First-principles data

We ran r2SCAN on Cu₆MoO₈ in Pm3̄ and found that its shear modulus is 42 GPa and its Young's modulus is 117 GPa. When La₆WO₁₂ in R3̄ is calculated with r2SCAN, the shear modulus is 54 GPa and the Young's modulus is 143 GPa.